First-principles data

According to HSE06, CsGaSnTe₄ (space group P4/n) (temperature: 300) has a HSE06 κ_ph(300 K) along the crystallographic c axis from the Peierls–Boltzmann equation of 1.57 W/(m K).
At the r2SCAN+D4 level, PaGeTe (space group P4/nmm) shows an E_f of -0.79 eV/atom.